Computed values

When a neutral vacancy on the Zr sublattice in orthorhombic Hf<sub>3</sub>ZrCN<sub>3</sub> (space group Pmm2) (32-atom simulation cell) is calculated with r2SCAN meta-GGA, the mean density of states in a window of roughly ±0.4 eV centred on E<sub>F</sub> is 0.211 states/eV per atom.
We ran AM05 on rhombohedral InAlPSb (space group R3m) and found that its mean density of states in a window of roughly ±0.4 eV centred on E<sub>F</sub> is 0.410 states/eV per atom.
When a substitutional Pd impurity at the Ag site (site 2 of 3) in tetragonal Mg-Ag-Cd compound MgAg<sub>5</sub>Cd<sub>4</sub> (space group P4/mmm) (20% Pd doping) is calculated with r2SCAN meta-GGA, the mean density of states in a window of roughly ±0.4 eV centred on E<sub>F</sub> is 0.277 states/eV per atom.
When a substitutional Si impurity at the Ge site (next to 3 Ag and 6 Sc) in hexagonal scandium silver germanide ScAgGe (space group P-62m) (1 in every 9 substituted) is calculated with DFT (PBEsol), the mean density of states in a window of roughly ±0.4 eV centred on E<sub>F</sub> is 0.246 states/eV per atom.